{"compound": "reaction Ru(cymene)(chd)* → Ru(cyclo[C(CH(CH2)(CH3))CHCHC(CH3)CHCH])(chd)* + H* on Ru(10-15) precovered with 0.6 cymene per nm²", "system": "1.69 nm² cell, chd: 1,3-cyclohexadiene, cymene: p-cymene", "method": "harmonic transition-state theory on rev-vdW-DF2", "remark": "this method missed its lab check on clean surfaces' barriers; the search may have missed a lower arrangement of the layer; may be too fast, as any rise to the separated fragments isn't counted", "log10 of the probability of reaction per impinging gas molecule at 300 °C, provided the layer does not block it": 0.0}